1. Ti<sub>2</sub>Si<sub>3</sub> (space group P6<sub>3</sub>/mmc), neutral missing Si atom (7-fold site), 40-atom cell, Si-rich growth conditions: MACE-MPA-0 (machine-learned potential) ΔE<sub>f</sub> 1.68 eV
2. Li<sub>3</sub>CdTi<sub>4</sub>Al<sub>4</sub>Ga<sub>4</sub> (space group Fmm2): r2SCAN+SOC (remark: doubtful: it includes the strain energy of another functional's geometry) ΔH<sub>f</sub> -0.33 eV atom⁻¹
3. La<sub>2</sub>ScPt<sub>3</sub>Si<sub>4</sub> (space group P-4m2), neutral missing La atom, relative to the pure elements, supercell of 30 atoms: DFT-r2SCAN ΔE<sub>f</sub> 5.02 eV
4. (001)-oriented Ti<sub>6</sub>CN<sub>2</sub> surface (space group P4<sub>2</sub>/mnm), slab thickness = 9.1 Å: PET-MAD-S 1.6 (machine-learned potential) surface energy per unit area 2.86 J m-2
5. Cs<sub>2</sub>Mn<sub>3</sub>Te<sub>4</sub> (space group Ibam), Te-site Bi, 1/16 substitution: PET-OMat-S (machine-learned potential) (remark: not the ground state) ΔE<sub>sub</sub> 1.71 eV
6. Sr<sub>5</sub>Mg<sub>4</sub>Zn (space group P4/mmm), Zn-site Ga, 1/4 substitution: PET-OMat-S (machine-learned potential) ΔE<sub>sub</sub> -0.41 eV
7. Y<sub>6</sub>AsBi<sub>5</sub> (space group C2/m): DFT-PBEsol average DOS within approximately ±0.4 eV of the Fermi level 0.185 states/eV per atom
8. SrCuInSe3 (space group P21/m), (010) surface, 8.1 Å film: HSE12 valence band maximum below the vacuum level 5.95 eV
9. (001)-oriented β-potassium borohydride surface, slab thickness = 16.3 Å: HISS valence band maximum below the vacuum level 8.11 eV
10. ScV<sub>2</sub>AlO<sub>6</sub> (space group R3): r2SCAN+rVV10 spin polarisation near the Fermi level 100 %
11. Ca<sub>4</sub>La (space group R-3m): DFT-PBEsol ΔH<sub>f</sub> 0.04 eV atom⁻¹
12. Cd4HgS3Te2 (space group Cm), Sb substituting for Te (site 1 of 2), 1 in 6: r2SCAN0 (remark: doubtful) total spin magnetic moment of the cell 0.000 μB, maximum local spin moment 0.000 μB
13. ZrMnZn<sub>2</sub>Cu<sub>2</sub> (space group Imm2): DFT-r2SCAN magnetic moment 0.50 μ_B/atom
14. ScCuSe2 (space group P-3m1): DFT-r2SCAN incompressibility 80 GPa
15. LaPdMnGe2 (space group I-4m2), neutral Mn vacancy, 25-atom cell: DFT-r2SCAN average DOS within approximately ±0.4 eV of the Fermi level 0.413 states/eV per atom, spin polarisation near the Fermi level 9.61 %, total spin magnetic moment of the cell 16.16 μB, maximum local spin moment 3.984 μB
16. (110)-oriented CoNi<sub>2</sub>Cu surface (space group P4/mmm), slab thickness = 7.0 Å: DFT (LDA) magnetic moment 0.71 μ_B/atom